Calculated properties

When C dangling-bond defect with three C back-bonds near the SiO₂/diamond(111) interface (0.9 Å into the diamond from interface 2) is calculated with r2SCAN (remark: one site in one model; one charge is only metastable; the same calculation in HSE06 failed its lab check on Si and SiC), the transition level above valence band of diamond (+1/0) is -0.41 eV.